First-principles data

crystal  symmetry  case  method  mean atomic volume [Å³/atom]
Sn2SrSe3  Immm  -  PET-OMAD-S (machine-learned potential)  28
RuCrVTa  P4mm  -  MACE-MPA-0 (machine-learned potential)  14
Sc2SbAsSe6  Pm  -  DFT (LDA)  24
Pd3Nb2  Immm  uniaxially strained by -3% along [010]  MACE-MPA-0 (machine-learned potential)  16